Simulation summary

O dangling bond (backed by one Si) with added H near the interface of SiO2 on 3C-SiC(001), at a depth of 3.6 Å in amorphous SiO$_2$ from interface 1
functional: DFT (r2SCAN)
remark: one site in one model; its depth differs with its charge; a lower structure may be missing; the same calculation in HSE06 missed its lab check
passivation reaction energy (negative if exothermic) exchanging atoms with H2 molecules (Fermi level at mid-gap of 3C-SiC): -3.13 eV